[PBEsol] IrMo in P-6m2: a = 2.752 Å, lattice parameter c = 4.426 Å, ρ_calc = 16.48 g cm⁻³, average nearest-neighbor distance = 2.724 Å, shortest interatomic distance = 2.724 Å